Calculated properties

magnesium tin oxide (MgSn₅O₆) in Cm; PBE+D3(BJ) (remark: without LO-TO splitting); highest phonon wavenumber at q = 0 (without LO–TO splitting): 564 1/cm